V_Ge^0 in GeSi2N4 [Cc] (28-atom supercell, referenced to the pure elements) was studied in MACE-MPA-0 (machine-learned potential), where its defect formation energy equals 8.4 eV.